With rev-vdW-DF2//r2SCAN+rVV10, we obtain for the reaction [C4H9O3P]H* + MoO2Cl2 → [C4H9O3P]MoO2Cl* + HCl at a full inhibitor layer of butylphosphonic acid (bound by BuPO3H2 + OH* → PC4H10O3* + H2O; 0.7 per nm²) on methylated amorphous SiO₂ as a model for SiOCH, with 2.8 Si–CH₃ nm⁻² and 1.4 OH nm⁻² (1.45 nm² cell) (remark: not checked against measurements; from a constrained structure, not a true saddle; one patch of a glass that a learned potential made; the constraint may raise the top; the slab may have a lower form) a transition-state energy referenced to the reactants at infinite separation of -0.32 eV and an activation barrier relative to the adsorbed state of 0.54 eV.